DFT results

Formula & Space group & Method & Result \\
\hline
ZnMn3Cr8S16 (zinc manganese chromium sulfide) & R3m, No. 160 & r2SCAN & volume 18.3 Å³/atom \\
CaMg3Ga4 intermetallic & P4/mmm, No. 123 & r2SCAN & volume 19.9 Å³/atom \\
C18H21O6P & P1, No. 1 & r2SCAN+rVV10 & electron effective mass 20.00 m_e \\
TlCeS2 (thallium cerium sulfide) & R-3m, No. 166 & r2SCAN+rVV10 & calculated band gap 0.81 eV \\
YPd5Si2 (yttrium palladium silicide) & Immm, No. 71 & r2SCAN & reflectance (450 nm) 52 %; reflectance (550 nm) 60 %; reflectance (633 nm) 61 %; reflectance (650 nm) 61 % \\
Mg4 N12 P6 Te1 & I-43m, No. 217 & HSE06 & calculated band gap 6.09 eV \\
Pd2BiSb (palladium bismuth antimonide) & P-6m2, No. 187 & r2SCAN & permittivity at 633 nm (ε1) -15; permittivity at 633 nm (ε2) 14 \\
CaPtIn3 intermetallic & I4mm, No. 107 & r2SCAN & width of hyperbolic range 0.00 eV; mean interband ε2 from 800 to 2500 nm 18 \\
BaCe(AsO4)2 & P-3 & r2SCAN & mean Bader charge (Ba) 1.70 e; mean Bader charge (Ce) 2.53 e; mean Bader charge (As) 2.82 e; mean Bader charge (O) -1.23 e \\
PdInSb (palladium indium antimonide) & F-43m, No. 216 & r2SCAN & band centre from the Fermi level (filled shells, Sb 5s) -9.59 eV; electrons per atom (filled shells, Sb 5p) 3.3; band centre from the Fermi level (filled shells, Sb 5p) -3.63 eV \\
Cu6Zn3Ga intermetallic & P2_1/m, No. 11 & r2SCAN & elastic constant (C44) 70.0 GPa; elastic constant (C55) 35.7 GPa; elastic constant (C66) 83.2 GPa; elastic constant (C15) -35.7 GPa; elastic constant (C25) 7.1 GPa; elastic constant (C35) 30.9 GPa \\
CsLiSnBr6 (cesium lithium tin bromide) & P312, No. 149 & r2SCAN with spin–orbit coupling & valence spin splitting 10 meV; conduction spin splitting 0.00 meV \\
CdZnS2 & Pmn21 & r2SCAN & mean Bader charge (Cd) 0.94 e; mean Bader charge (Zn) 0.98 e; mean Bader charge (S) -0.96 e \\
WNiB2 & Pnma & r2SCAN & mean interband ε2 from 800 to 2500 nm 40 \\
MgZr3P4 (magnesium zirconium phosphide) & P2/c, No. 13 & r2SCAN & nearest neighbours (Mg–P) 2.62 Å; nearest neighbours (Zr–P) 2.64 Å \\
SrRhSi2 (strontium rhodium silicide) & R-3m, No. 166 & r2SCAN & interband ε2 (3 eV) 5.4; interband ε2 (5 eV) 5.7 \\